Simulation summary

compound; space group; system; theory; remark; result
monoclinic InGaZnO4; No. 10; F replacing O complexed with an interstitial F atom, cation-ordered structure, O site coordinated by 2 Ga + 2 Zn (mean distance 1.99 Å), total magnetic moment 1 μB for q = +1 and 0 μB for q = 0; HSE06; -; "(+/0) thermodynamic transition level above the valence band edge 0.50 eV; (+/0) thermodynamic transition level below the conduction band edge 2.52 eV"
wurtzite GaN; P63mc; Cd on Ga's site next to P on N's site, in its lowest form at each charge; DD-r²SCAN; "the pair may not be bound; its two charges lie on unlike sites or axes; not checked against measurements"; "(0/−) thermodynamic transition level above the valence band edge 1.58 eV; shift per unit pressure of the (0/-1) defect level measured from the valence band edge, ET − EV 8 meV/GPa; pressure derivative of the (0/-1) level depth below the conduction-band minimum 30 meV/GPa"
Ni_i in amorphous Ta3N5; -; mean over the most stable site of each cell; HSE06 on r²SCAN geometries; "not checked against measurements; a learned potential made the glass"; "(3+/2+) thermodynamic transition level above the valence band edge 0.60 eV; (2+/+) thermodynamic transition level above the valence band edge 1.78 eV"
orthorhombic Si2CN4; No. 41; Pd replacing Si; DD-RSH-CAM; less sure for a partly filled d or f shell; "(+/0) thermodynamic transition level above the valence band edge 1.15 eV; (+/0) thermodynamic transition level below the conduction band edge 6.31 eV; (0/−) thermodynamic transition level above the valence band edge 2.02 eV; (0/−) thermodynamic transition level below the conduction band edge 5.44 eV; (−/2−) thermodynamic transition level above the valence band edge 3.43 eV; (−/2−) thermodynamic transition level below the conduction band edge 4.03 eV"